{"compound": "ZrGeF₆", "space_group": "No. 13", "method": "r2SCAN+rVV10", "Ge quadrupolar coupling magnitude [MHz]": 62.3, "highest NQR transition frequency for Ge [MHz]": 10.2}
{"compound": "Ni₃TeO₆", "space_group": "No. 148", "method": "r2SCAN+U", "density of states effective mass for electrons [m_0]": 0.37, "conduction band effective density of states Nc at room temperature [per cm³]": 5.6e+18, "E(next same-spin CB) − E(lowest CB) [eV]": 0.87, "hole effective mass [m_0]": 9.0, "hole density-of-states effective mass [m_0]": 14, "VB effective density of states at room temperature [per cm³]": 1.3e+21}
{"compound": "GaAg₃Ca₄", "space_group": "No. 25", "method": "r2SCAN meta-GGA", "DOS at the Fermi level [per eV per atom]": 0.65}
{"compound": "Rb2Na2CmO4", "space_group": "C2/m", "method": "r2SCAN meta-GGA", "total magnetic moment [μB per formula unit]": 0.00}